1. OsSr₂H₆ (space group Fm3̄m): the study of doping limits (r²SCAN, against HSE06's band edges) n-type doping limit below the conduction band minimum -0.33 eV, p-type doping limit above the VBM 0.69 eV
2. Ca3Be4Zn2As6 (space group C2/c): the study of doping limits (r²SCAN+rVV10, against HSE06's band edges) n-type doping limit below the conduction band minimum 0.18 eV, p-type doping limit above the VBM -1.15 eV